First-principles data

GW (G₀W₀@HSE06) gives Ga₂BN₃ (Imm2, #44) (under 7.5 GPa pressure) a theoretical band gap of 4.54 eV.
DFT (r2SCAN) predicts that Hf₃S₂SeTe₃ (R3, #146) (remark: doubtful) has an onset of strong absorption (10 per μm) of 1.314 eV.